bare (110) face of molybdenum, reaction [C4H9O3P]H* + MoO2Cl2 → [C4H9O3P]MoOCl2(OH)* at a full inhibitor layer of butylphosphonic acid (bound by BuPO3H2 → PC4H10O3* + ½ H2; 5.9 per nm²), supercell area 1.54 nm², p_gas = 10 Pa
functional: transition-state theory on r²SCAN+rVV10
remark: not checked against measurements; a higher saddle may lie on the way; with estimated vibrations
log10 of the back-reaction rate constant in s⁻¹ at 400 °C: -4.8
log10 of the probability of reaction per gas-surface collision at 400 °C: -19.7

a-HfO₂ with a surface OH coverage of 6.7 per nm², reaction [C4H10O3P]H* + Hf(OtBu)4 → [C4H10O3P]Hf(OtBu)3* + tBuOH (Hf(OtBu)4 = tetrakis(tert-butoxo)hafnium) at a full inhibitor layer of butylphosphonic acid (bound by BuPO3H2 + OH* → PC4H10O3* + H2O; 3.3 per nm²), supercell area 1.19 nm², p_gas = 10 Pa
functional: transition-state theory on rev-vdW-DF2//r²SCAN+rVV10
remark: not checked against measurements; one patch of a glass that a learned potential made; with estimated vibrations
log10 of the back-reaction rate constant in s⁻¹ at 250 °C: 11.5
log10 of the probability of reaction per gas-surface collision at 250 °C: -18.4

a-SiO₂ with a surface OH coverage of 4.1 per nm², reaction [C2F3O2]* + Hf(NMe2)4 → NMe2* + [C2F3O2]Hf(NMe2)3 (Hf(NMe2)4 = tetrakis(dimethylamido)hafnium) at a full inhibitor layer of CF3COOH (bound by CF3COOH + OH* → C2O2F3* + H2O; 3.4 per nm²), supercell area 1.45 nm², p_gas = 10 Pa
functional: transition-state theory on ωB97M-V//r²SCAN+rVV10
remark: not checked against measurements; a higher saddle may lie on the way; from a constrained structure, not a true saddle; one patch of a glass that a learned potential made; the by-product is still bonded; the slab has a lower form; with estimated vibrations
log10 of the back-reaction rate constant in s⁻¹ at 250 °C: 6.8

bare (111) face of copper, reaction MoCl5 → MoCl4* + Cl* at a full inhibitor layer of 3-hexyne (bound by hexyne → C6H9* + ½ H2; 2.7 per nm²), supercell area 1.48 nm², p_gas = 10 Pa
functional: transition-state theory on r²SCAN+rVV10
remark: not checked against measurements; from a constrained structure, not a true saddle; the inhibitors move aside, over an unknown barrier; with estimated vibrations
log10 of the back-reaction rate constant in s⁻¹ at 400 °C: 12.1
log10(r_fwd / s⁻¹) per site at 400 °C, reverse reaction neglected: 4.1

bare (110) face of tungsten, reaction Al(iBu)3 → Al(iBu)2* + iBu* (Al(iBu)3 = triisobutylaluminium), supercell area 1.48 nm², p_gas = 10 Pa
functional: transition-state theory on rev-vdW-DF2//r²SCAN+rVV10
remark: this method missed its lab check on sticking probabilities
log10 of the back-reaction rate constant in s⁻¹ at 250 °C: 5.7
log10 of the probability of reaction per gas-surface collision at 250 °C: 0.0

bare TiN(100), reaction Ru(EtCp)2 → C14H17Ru* + H* (by C-H scission, on the surface's metal atoms; Ru(EtCp)2 = bis(ethylcyclopentadienyl)ruthenium) at a full inhibitor layer of bis(dimethylamino)dimethylsilane (bound by SiMe2(NMe2)2 → SiC4H12N* + C2H6N*; 1.1 per nm²), 1.78 nm² cell, gas at 10 Pa
functional: transition-state theory on optB88-vdW//r²SCAN+rVV10
remark: not checked against measurements; from a constrained structure, not a true saddle; other bonds change too; with estimated vibrations
log10 of the back-reaction rate constant in s⁻¹ at 250 °C: 10.1

a-Si₃N₄ slab terminated by NH₂ (4.3 nm⁻²) and NH (4.3 nm⁻²), reaction N-H* + MoO2(acac)2 → N-MoO2(acac)* + Hacac (MoO2(acac)2 = bis(acetylacetonato)dioxomolybdenum) at a full inhibitor layer of acetic acid (bound by AcOH + NH2* → C2H3O2* + NH3; 4.3 per nm²), less one molecule per cell,, supercell area 1.16 nm², p_gas = 10 Pa
functional: transition-state theory on rev-vdW-DF2//r²SCAN+rVV10
remark: not checked against measurements; its edge-sharing tetrahedra may be unusually reactive; one patch of a glass that a learned potential made; the slab has a lower form; with estimated vibrations
log10 of the back-reaction rate constant in s⁻¹ at 250 °C: 1.6
log10 of the probability of reaction per gas-surface collision at 250 °C: -14.1

bare Ru(0001), reaction Hf(MeCp)2Me(OMe) → C14H19HfO* + H* (by C-H scission; Hf(MeCp)2Me(OMe) = methoxo(methyl)bis(methylcyclopentadienyl)hafnium) at a full inhibitor layer of trimethoxy(propyl)silane (bound by Si(nPr)(OMe)3 → SiC6H15O3* + ½ H2; 1.9 per nm²), 1.57 nm² cell, gas at 10 Pa
functional: transition-state theory on rev-vdW-DF2//r²SCAN+rVV10
remark: not checked against measurements; a product has no bond to the surface, and might desorb; with estimated vibrations
log10 of the back-reaction rate constant in s⁻¹ at 250 °C: 4.1

amorphous Al2O3 with 7.2 OH per nm², reaction [C5H7O2]* + HfCl4 → Cl* + [C5H7O2]HfCl3* at a full inhibitor layer of acetylacetone (enol) (bound by Hacac + OH* → C5H7O2* + H2O; 3.6 per nm²), 1.11 nm² cell, gas at 10 Pa
functional: transition-state theory on r²SCAN+rVV10
remark: not checked against measurements; a product has no bond to the surface, and might desorb; an unconfirmed saddle; one patch of a glass that a learned potential made; the slab has a lower form; with estimated vibrations
log10 of the back-reaction rate constant in s⁻¹ at 250 °C: -3.0

hydroxylated monoclinic ZrO2(-111), with 4.5 bridging OH per nm², reaction O-H* + HfCp2Cl2 → O-Hf(C5H5)Cl2* + CpH (HfCp2Cl2 = dichlorobis(cyclopentadienyl)hafnium), 1.33 nm² cell, gas at 10 Pa
functional: transition-state theory on rev-vdW-DF2//r²SCAN+rVV10
remark: this method missed its lab check on sticking probabilities; a higher saddle may lie on the way; a lower path may exist; other bonds change too; with estimated vibrations
log10 of the back-reaction rate constant in s⁻¹ at 250 °C: 9.1
log10 of the probability of reaction per gas-surface collision at 250 °C: -4.8

OH-terminated wz-CoO(0001), 5.7 bridge-bonded OH per nm², a model for cobalt's native oxide, reaction OH* + BuSH → SBu* + H2O (BuSH = butanethiol), supercell area 1.40 nm², p_gas = 10 Pa
functional: transition-state theory on optB88-vdW//r²SCAN+rVV10
remark: r2SCAN+rVV10 missed its lab check on sticking probabilities; this method nearly closes the oxide's gap
log10 of the back-reaction rate constant in s⁻¹ at 250 °C: 11.3
log10 of the probability of reaction per gas-surface collision at 250 °C: 0.0

Cu2O(100) with 5.6 bridging OH per nm² (a model of copper's native oxide), reaction O-H* + TiCl4 → O-TiCl3* + HCl, 1.43 nm² cell, gas at 10 Pa
functional: transition-state theory on optB88-vdW//r²SCAN+rVV10
remark: r2SCAN+rVV10 missed its lab check on sticking probabilities; other bonds change too; with estimated vibrations
log10 of the back-reaction rate constant in s⁻¹ at 250 °C: 5.2

a-Ta₂O₅ with a surface OH coverage of 4.7 per nm², reaction O-H* + MoOF4 → O-MoOF3* + HF, supercell area 1.27 nm², p_gas = 10 Pa
functional: transition-state theory on rev-vdW-DF2//r²SCAN+rVV10
remark: this method missed its lab check on sticking probabilities; a lower path may exist; a proton moves first, over the path's highest saddle; one patch of a glass that a learned potential made; the slab has a lower form; with estimated vibrations
log10 of the back-reaction rate constant in s⁻¹ at 250 °C: 6.9
log10 of the probability of reaction per gas-surface collision at 250 °C: 0.0